crystal & symmetry & theory & result \\
\hline
La2IrPt3Ga4 & P-4m2 & r2SCAN & colour CIELAB (L*) 77; colour CIELAB (a*) -1; colour CIELAB (b*) 3; colour CIELAB (C*) 3 \\
Ca$_2$Rh$_3$PdSb$_4$ & P-4m2 & r2SCAN & colour CIELAB (L*) 73; colour CIELAB (a*) 0.00; colour CIELAB (b*) 15; colour CIELAB (C*) 15 \\
V6Mn2Al & C2/m & r2SCAN & nearest neighbours (V–Mn) 2.53 Å; nearest neighbours (V–V) 2.54 Å; nearest neighbours (Mn–Al) 2.63 Å \\
Zr$_5$Sn$_3$O & P6$_3$/mcm & r2SCAN & plasma frequency 2.77 eV; rms Fermi velocity 3.16 ×10⁵ m/s; resistivity times mean free path 24.1 ×10⁻¹⁶ Ω m²; lowest plasma frequency 2.03 eV; highest plasma frequency 3.84 eV; resistivity times mean free path along best axis 14.5 ×10⁻¹⁶ Ω m² \\
rhombohedral Ag2 As1 Br6 Li1 & R3, #146 & r²SCAN+rVV10 & formation energy -0.68 eV/atom \\
Li2SrPaBr8 & P-1 & r²SCAN+rVV10 shifted to the HSE06 gap & onset of direct absorption at 1 per μm 4.64 eV; computed onset above band gap 1.38 eV; onset of direct absorption at 10 per μm 5.92 eV; direct absorption at 589 nm 0.00 per μm; efficiency of an ideal solar cell 0.5 μm thick by direct absorption 0.2 % \\
Nb$_{14}$MoIn & P4/mmm & r2SCAN & quadrupole coupling size (In) 2.31 MHz; highest NQR line (In) 0.384 MHz \\
Sc$_3$N$_2$S & P-3m1 & r2SCAN & quadrupole coupling size (S) 5.21 MHz; highest NQR line (S) 2.60 MHz \\
C15H16FeO2 & P21 & r²SCAN+rVV10 & electron mass (along b) 4.0 m_e; electron mass (at 15° from [101]) 16 m_e; electron mass (at 8° from [10−1]) 32 m_e \\
Ti$_4$PdCu & P4/mmm & r2SCAN & states at the Fermi level 0.43 per eV per atom \\
VNi$_{12}$Cu$_3$ & P4/mmm & r2SCAN & resistivity times mean free path along worst axis 18.7 ×10⁻¹⁶ Ω m²; spin polarisation of current 14 % \\
CoPd$_2$Pt$_5$ & I4/mmm & r2SCAN & elastic constant (C11) 312 GPa; elastic constant (C12) 206 GPa; elastic constant (C13) 188 GPa; elastic constant (C33) 311 GPa; elastic constant (C44) 92.5 GPa; elastic constant (C66) 114 GPa \\